DFT results

Within r²SCAN+D3(BJ), a sheet of Ga4Se3S (C2/m) (2 layers) is found to have an ionisation energy of 5.9 eV.